Task: estimate the HSE (33% exact exchange) defect energies in mass action result for SnS, doped with 10^18.4 cm⁻³ Na, grown at 375 °C with anion share 1 (remark: in holes, at the solubility limit).
Answer: log10 of the doping limit in cm⁻³ 19.35

Task: estimate the r2SCAN result for ZnPt2Ni in P4/mmm.
Answer: volume per atom 13.6 Å³/atom

Q: What does PBE give for ScSbTe in Cmcm?
A: The enthalpy of formation is -0.74 eV/atom.

Task: estimate the r2SCAN result for CrVO4-type AlPO4.
Answer: mass density 3.50 g/cm3, energy above the convex hull of competing phases 55 meV per atom and atomisation energy per atom 5.86 eV/atom
As measured, AlPO4 (berlinite, P3121) has a density of 2.56 g/cm³.

Task: estimate the r2SCAN result for Be68AuAg in P3.
Answer: mass density 2.63 g/cm3, energy above the convex hull of competing phases 26 meV per atom, atomisation energy per atom 3.76 eV/atom and electronic DOS g(E_F) 0.08 per eV per atom

Task: estimate the r2SCAN result for InPtLa in P-62m.
Answer: mass density 10.35 g/cm3, energy above the convex hull of competing phases -59 meV per atom, atomisation energy per atom 5.10 eV/atom and electronic DOS g(E_F) 0.76 per eV per atom

Task: estimate the HSE06 result for HfNa2Cl6 in P21/c.
Answer: calculated E_g 5.49 eV

Task: estimate the RPBE result for a (0001) slab of BiMg in R-3m.
Answer: RPBE-calculated chlorine adsorption energy ΔE_Cl* -0.62 eV